Computed values

## amorphous Al2O3 with 7.2 OH per nm², carrying the product of Ru(chd)(CO)3 → Ru(chd)(CO)2* + CO, reaction Ru(chd)(CO)2* + H2 → Ru(chd)(CO)2(H2) (which leaves the surface), 1.11 nm² cell
rev-vdW-DF2//r²SCAN+rVV10 results
remark: not checked against measurements; one patch of a glass that a learned potential made; the slab has a lower form
ΔE, separated reactants → adsorbed products: 0.09 eV
overall energy change of reaction from isolated reactants to isolated products: 0.76 eV
gaseous product desorption energy: 0.67 eV

## Si(100)-(2×1), with one NH2 and one H on each dimer, and every NH2 on the same side of the row, reaction [C4H9S]* + MoO2Cl2 → Cl* + [C4H9S]MoO2Cl at a full inhibitor layer of butanethiol (bound by BuSH + NH2* → C4H9S* + NH3; 3.4 per nm²), 1.18 nm² cell
rev-vdW-DF2//r²SCAN+rVV10 results
remark: not checked against measurements
ΔE, separated reactants → adsorbed products: -0.49 eV
overall energy change of reaction from isolated reactants to isolated products: 0.20 eV

## methylated amorphous SiO2 (a model of SiOCH), with 2.8 Si-CH3 and 1.4 OH per nm², carrying the product of O-H* + Mo(cht)(CO)3 → O-Mo(CO)3(cht·H)*, reaction Mo(CO)3(cht·H)* + H2 → MoH(CO)3(cht·H)* + H* (with that H on an atom that held the fragment), A = 1.45 nm² per cell
HSE06-D3(BJ)//r²SCAN+rVV10 results
remark: not checked against measurements; a product has no bond to the surface, and might desorb; one patch of a glass that a learned potential made; other bonds change too; the precursor's own reaction is doubtful; the slab may have a lower form
ΔE, separated reactants → adsorbed products: -0.01 eV

## hydroxylated wz-ZnO(0001) slab with a bridging OH surface density of 5.6 nm⁻², reaction O-H* + HfCl4 → O-HfCl3* + HCl at a full inhibitor layer of (dimethylamino)trimethylsilane (bound by SiMe3(NMe2) + H* → SiC3H9* + C2H7N; 2.8 per nm²), less one molecule per cell,, A = 1.44 nm² per cell
r²SCAN+rVV10 results
remark: not checked against measurements; the polar slab has an unscreened field
overall energy change of reaction from isolated reactants to isolated products: -2.10 eV

## a-HfO₂ slab with 6.7 surface OH per nm², reaction [C4H9S]* + ZrCl4 → Cl* + [C4H9S]ZrCl3 at a full inhibitor layer of butanethiol (bound by BuSH + OH* → C4H9S* + H2O; 3.3 per nm²), A = 1.19 nm² per cell
HSE06-D3(BJ)//r²SCAN+rVV10 results
remark: not checked against measurements; in the adsorbed product the ligand only bridges to the surface; one patch of a glass that a learned potential made
ΔE, separated reactants → adsorbed products: -1.32 eV

## clean Cu(111) surface, reaction C6H9* + H2O → BuCCH + OH* at a full inhibitor layer of 1-hexyne (bound by BuCCH → C6H9* + ½ H2; 6.1 per nm²), A = 1.48 nm² per cell
r²SCAN+rVV10 results
remark: this method missed its lab check on layers' densities and losses; other bonds change too
overall energy change of reaction from isolated reactants to isolated products: 1.46 eV
gaseous product desorption energy: 1.47 eV

## bare Ru(0001), reaction HfCp(NMe2)3 → C11H22HfN3* + H* (by C-H scission; HfCp(NMe2)3 = (cyclopentadienyl)tris(dimethylamido)hafnium) at a full inhibitor layer of benzenethiol (bound by PhSH → C6H5S* + ½ H2; 1.9 per nm²), less one molecule per cell,, 1.57 nm² cell
optB88-vdW//r²SCAN+rVV10 results
remark: not checked against measurements; the inhibitors move aside, over an unknown barrier
ΔE, separated reactants → adsorbed products: -1.74 eV

## clean CoSi₂(111) terminated by a Si-Co-Si trilayer, reaction aniline → NHPh* + H* (by N-H scission), A = 1.10 nm² per cell
RPBE//r²SCAN+rVV10 results
remark: not checked against measurements
energy of the adsorbed products relative to the separated reactants, with surface annealing: -0.35 eV

## a-Si₃N₄ surface bearing 4.3 NH₂ groups and 4.3 NH groups per nm², reaction [C2H5S2]* + Ru(tmm)(CO)3 → [C2H5S2]Ru(tmm)(CO)2* + CO (Ru(tmm)(CO)3 = tricarbonyl(trimethylenemethane)ruthenium) at a full inhibitor layer of 1,2-ethanedithiol (bound by ethanedithiol + NH2* → C2H5S2* + NH3; 3.4 per nm²), less one molecule per cell,, A = 1.16 nm² per cell
ωB97M-V//r²SCAN+rVV10 results
remark: not checked against measurements; its edge-sharing tetrahedra may be unusually reactive; one patch of a glass that a learned potential made; the reference layer relaxed to a lower form; the slab has a lower form
ΔE, separated reactants → adsorbed products: 0.07 eV
overall energy change of reaction from isolated reactants to isolated products: 0.22 eV

## clean W(110) surface, reaction C3H7O* + H2O → iPrOH + OH* at a full inhibitor layer of isopropanol (bound by iPrOH → C3H7O* + ½ H2; 4.0 per nm²), A = 1.48 nm² per cell
rev-vdW-DF2//r²SCAN+rVV10 results
remark: r2SCAN+rVV10 missed its lab check on layers' densities and losses
ΔE, separated reactants → adsorbed products: -0.31 eV
overall energy change of reaction from isolated reactants to isolated products: 0.62 eV
reaction energy including product desorption, relative to the separated reactants, with the surface annealed: 0.35 eV
gaseous product desorption energy: 0.93 eV

## clean Mo(110) surface, reaction Mo(cht)(CO)3 → Mo(cht)(CO)2* + CO* (Mo(cht)(CO)3 = tricarbonyl(cycloheptatriene)molybdenum) at a full inhibitor layer of acetic acid (bound by AcOH → C2H3O* + O* + ½ H2; 3.9 per nm²), A = 1.54 nm² per cell
r²SCAN+rVV10 results
remark: not checked against measurements; a structure isn't fully relaxed
ΔE, separated reactants → adsorbed products: -0.66 eV

## Si₀.₅Ge₀.₅(100)-(2×1):H (1 H per dimer atom), reaction Si-H* + HfCp(NMe2)3 → Si-NMe2* + HfH(C5H5)(NMe2)2 (HfCp(NMe2)3 = (cyclopentadienyl)tris(dimethylamido)hafnium), A = 1.22 nm² per cell
ωB97M-V//r²SCAN+rVV10 results
remark: not checked against measurements; one random arrangement of the alloy
ΔE, separated reactants → adsorbed products: -0.38 eV
overall energy change of reaction from isolated reactants to isolated products: 0.19 eV
gaseous product desorption energy: 0.57 eV

## wurtzite CoO(0001) with 5.7 bridging OH per nm² (a model of cobalt's native oxide), reaction O-H* + HfCl4 → O-HfCl3* + HCl at a full inhibitor layer of (dimethylamino)trimethylsilane (bound by SiMe3(NMe2) + H* → SiC3H9* + C2H7N; 2.8 per nm²), less one molecule per cell,, 1.40 nm² cell
optB88-vdW//r²SCAN+rVV10 results
remark: not checked against measurements; this method nearly closes the oxide's gap
overall energy change of reaction from isolated reactants to isolated products: -1.76 eV

## bare W-terminated (0001) surface of WC, reaction MoF6 → MoF4* + F* + F* (in which further bonds part too), A = 0.88 nm² per cell
optB88-vdW//r²SCAN+rVV10 results
remark: not checked against measurements; other bonds change too
energy of the adsorbed products relative to the separated reactants, with surface annealing: -5.05 eV

## amorphous MoO₃ with 4.1 × 10¹⁴ OH/cm² (model of Mo native oxide), reaction C6H6N* + H2 → aniline + H* at a full inhibitor layer of aniline (bound by aniline + OH* → C6H6N* + H2O; 2.7 per nm²), A = 1.46 nm² per cell
optB88-vdW//r²SCAN+rVV10 results
remark: r2SCAN+rVV10 missed its lab check on layers' densities and losses; a structure isn't fully relaxed; one patch of a glass that a learned potential made
overall energy change of reaction from isolated reactants to isolated products: 1.42 eV
gaseous product desorption energy: 0.97 eV

## pristine (100) surface of TiN, reaction GaCl3 → GaCl2* + Cl* at a full inhibitor layer of butanethiol (bound by BuSH → C4H9S* + ½ H2; 5.6 per nm²), A = 1.78 nm² per cell
r²SCAN+rVV10 results
remark: not checked against measurements; other bonds change too; the inhibitors move aside, over an unknown barrier; the reference layer relaxed to a lower form
ΔE, separated reactants → adsorbed products: 0.51 eV

## hydroxylated monoclinic ZrO2(-111), with 4.5 bridging OH per nm², carrying the product of O-H* + Mo(MeCp)(CO)2(NO) → O-Mo(CO)2(NO)* + MeCpH, reaction Mo(CO)2(NO)* + H2 → Mo(CO)(NO)(H2)* + CO (with further changes of bonds, with the co-reactant's H-H bond parted), A = 1.33 nm² per cell
HSE06-D3(BJ)//r²SCAN+rVV10 results
remark: not checked against measurements; other bonds change too; the reference surface relaxed to a lower form
overall energy change of reaction from isolated reactants to isolated products: 0.97 eV
gaseous product desorption energy: 0.24 eV

## model Ru native oxide: disordered RuO₂ overlayer on Ru(0001), 3.8 OH per nm², reaction O-H* + Hf(NMe2)4 → O-Hf(NMe2)3* + HNMe2 (Hf(NMe2)4 = tetrakis(dimethylamido)hafnium) at a full inhibitor layer of bis(dimethylamino)dimethylsilane (bound by SiMe2(NMe2)2 + H* → SiC4H12N* + C2H7N; 1.9 per nm²), less one molecule per cell,, A = 1.57 nm² per cell
rev-vdW-DF2//r²SCAN+rVV10 results
remark: not checked against measurements; its electronic state is in doubt; one patch of a glass that a learned potential made
overall energy change of reaction from isolated reactants to isolated products: -2.08 eV

## clean Ir(111) surface, reaction HfCp(NMe2)3 → C11H22HfN3* + H* (by C-H scission; HfCp(NMe2)3 = (cyclopentadienyl)tris(dimethylamido)hafnium), A = 1.02 nm² per cell
r²SCAN+rVV10 results
remark: not checked against measurements
ΔE, separated reactants → adsorbed products: -3.74 eV

## AlN(0001), with NH2 on three in four of the top Al atoms and NH3 on the rest, carrying the product of Ru(chd)(CO)3 → Ru(chd)(CO)2* + CO, reaction Ru(chd)(CO)2* + H2 → Ru(chd)(CO)2(H2) (which leaves the surface), A = 1.00 nm² per cell
HSE06-D3(BJ)//r²SCAN+rVV10 results
remark: not checked against measurements; the gaseous product is hardly bound there; the polar slab has an unscreened field; the surface rearranged as it relaxed
ΔE, separated reactants → adsorbed products: -0.01 eV

## bare Rh(111), reaction Hf(NMe2)4 → C8H23HfN4* + H* (by C-H scission; Hf(NMe2)4 = tetrakis(dimethylamido)hafnium) at a full inhibitor layer of aniline (bound by aniline → C6H6N* + ½ H2; 3.0 per nm²), 0.99 nm² cell
r²SCAN+rVV10 results
remark: not checked against measurements; a product has no bond to the surface, and might desorb; r2SCAN+rVV10's magnetism here may be an artefact
ΔE, separated reactants → adsorbed products: -0.25 eV

## amorphous WO3 with 4.1 OH per nm² (a model of tungsten's native oxide), carrying the product of O-H* + RuCpEt(CO)2 → O-Ru(C5H5)(CO)2* + C2H6, reaction Ru(C5H5)(CO)2* + H2 → RuH(CO)2* + CpH, A = 1.46 nm² per cell
optB88-vdW//r²SCAN+rVV10 results
remark: not checked against measurements; one patch of a glass that a learned potential made; other bonds change too; the precursor's own reaction is doubtful
ΔE, separated reactants → adsorbed products: 1.06 eV
gaseous product desorption energy: 0.12 eV

## bare TaN(100) (cubic, distorted), reaction hexyne → C6H9* + H* (by C-H scission, with the H going to the surface's N; hexyne = 3-hexyne), A = 1.54 nm² per cell
rev-vdW-DF2//r²SCAN+rVV10 results
remark: not checked against measurements; a structure isn't fully relaxed; its electronic state is in doubt; other bonds change too; the ideal slab's distortion is peculiar to this cell
ΔE, separated reactants → adsorbed products: -1.79 eV